First-principles data

orthorhombic TiCrSn2O8 in Immm, no. 71 was studied in DFT (r2SCAN) (remark: doubtful: the cell and its end members may not have kept one structure), where its energy of mixing from CrSnO4 and TiSnO4 in the Cmmm structure equals 12.05 meV/atom.